DFT results

Cl5 K1 Pb2 (Cmmm)
functional: DFT-HSE06
calculated band gap: 3.5 eV
measured: Cl5 K1 Pb2 (monoclinic, P21/c): band gap 4.79 eV